formula	case	functional	remark	result
germanium vacancy close to the interface between SiO2 and Si0.75Ge0.25(001) strained to the Si lattice constant	0.5 Å deep in Si0.75Ge0.25 from interface 1, site coordinated by 1 Ge and 3 Si	HSE06 hybrid DFT	one site in one model	integrated spin density in charge state 0 0.00 Bohr magnetons; shortest Si–Ge separation across the vacancy, charge state 0 2.66 angstrom
oxygen vacancy complexed with NH in the vicinity of the SiO2/InGaZnO4 interface (both amorphous, model 2)	a-InGaZnO4 side of interface 1, d = 2.3 Å	HSE06 hybrid DFT	one site in one model	integrated spin density in charge state 0 0.00 Bohr magnetons
O vacancy close to the interface of polar 4H-SiC surfaces with nitrided SiO2	0.9 Å inside amorphous SiO2 from interface 1 between nitrided SiO2 and the (0001) Si face of 4H-SiC, 2-fold Si-coordinated site	HSE06 hybrid DFT	one site in one model	integrated spin density in charge state +1 1 Bohr magnetons; smallest Si-Si interatomic distance across the vacant site (charge state +1) 2.91 angstrom; Hirshfeld spin moment of the Si atom carrying the most spin, charge state +1 0.28 Bohr magnetons
SiO2 on Si(001) under 1.5% biaxial tension	Si dangling bond (backed by three Si, a centre of the Pb family) near the interface, at a depth of 0.9 Å in the Si from interface 1	HSE06 hybrid DFT	one site in one model	integrated spin density in charge state -1 0.00 Bohr magnetons; Si–Si bond length, the shortest bond of the Si atom, in charge state -1 2.313 angstrom; intrinsic atomic orbital (IAO) partial charge of Si in charge state -1 -0.33 e
one O2 molecule on free-standing monolayer 1H-WSe2 with two Se vacancies, one in each face and as close as they can be	dissociated and chemisorbed	r2SCAN+rVV10	one such state, which may not be the lowest	total spin magnetic moment 0.00 Bohr magnetons
near-interfacial V_O defect containing 2 added H atoms, a-Al2O3 on a-In3GaZn2O8	a-In3GaZn2O8 side of interface 1, d = 2.6 Å	HSE06 hybrid DFT	one site in one model; the passivant doesn't stay bonded at the defect	integrated spin density in charge state +3 1 Bohr magnetons; Hirshfeld spin moment of the In atom carrying the most spin, charge state +3 0.53 Bohr magnetons
K adatom defect in free-standing monolayer MoTe2 (2H phase)	-	HSE06 hybrid DFT	such sites, shapes and spins missed their lab check	net spin polarization N_↑ − N_↓ in the +1 charge state 0.0 Bohr magnetons; shortest K–Te bond length, charge state +1 3.56 angstrom; Δz of K above the outermost atomic plane (q = +1) 2.90 angstrom; QB(K) at q = +1 0.90 e; shortest K–Te bond length, charge state 0 3.42 angstrom; Δz of K above the outermost atomic plane (q = 0) 2.73 angstrom
substitutional nitrogen (N_O) with additional hydrogen near the a-HfO2/a-InGaZn4O7 heterointerface	a-InGaZn4O7 side of interface 1, d = 2.7 Å	HSE06 hybrid DFT	one site in one model; the passivant doesn't stay bonded at the defect	integrated spin density in charge state +1 1 Bohr magnetons; Hirshfeld spin moment of the N atom carrying the most spin, charge state +1 0.68 Bohr magnetons
H-decorated O vacancy near the interface of amorphous HfO2 on amorphous SiO2	a-HfO2 side of interface 1, d = 0.3 Å	HSE06 hybrid DFT	one site in one model; the passivant doesn't stay bonded at the defect	integrated spin density in charge state +3 0.00 Bohr magnetons; minimum bond length at the H atom (H–O bond), charge state +3 0.961 angstrom; intrinsic atomic orbital (IAO) partial charge of H in charge state +3 0.41 e
an O vacancy near the interface of SiO2 on the polar faces of GaN	5.8 Å into the amorphous SiO2 from interface 1, the Ga face, (0001), of GaN against SiO2, at a site bonded to 2 Si	HSE06 hybrid DFT	one site in one model	integrated spin density in charge state 0 0.00 Bohr magnetons; smallest Si-Si interatomic distance across the vacant site (charge state 0) 2.54 angstrom
a vacancy of Se beside a vacancy of Se in the same plane in free-standing monolayer 2H-MoSe2	-	HSE06 hybrid DFT	such sites, shapes and spins missed their lab check	net spin polarization N_↑ − N_↓ in the +1 charge state 1 Bohr magnetons; net spin polarization N_↑ − N_↓ in the 0 charge state 0.0 Bohr magnetons; net spin polarization N_↑ − N_↓ in the -1 charge state 1 Bohr magnetons
Na adatom defect in free-standing monolayer MoS2 (2H phase)	-	HSE06 hybrid DFT	such sites, shapes and spins missed their lab check	net spin polarization N_↑ − N_↓ in the +1 charge state 0.0 Bohr magnetons; shortest Na–S bond length, charge state +1 2.84 angstrom; Δz of Na above the outermost atomic plane (q = +1) 2.17 angstrom; QB(Na) at q = +1 0.92 e
interstitial H near the interface of orthorhombic Hf0.5Zr0.5O2(100) on amorphous SiO2	4.1 Å into the orthorhombic Hf0.5Zr0.5O2 from interface 2, bonded to 1 O at charge +1, bonded to 1 Hf + 2 Zr at charge -1	HSE06 hybrid DFT	one site in one model; its depth differs with its charge	integrated spin density in charge state +1 0.00 Bohr magnetons; minimum bond length at the H atom (H–O bond), charge state +1 0.972 angstrom; intrinsic atomic orbital (IAO) partial charge of H in charge state +1 0.35 e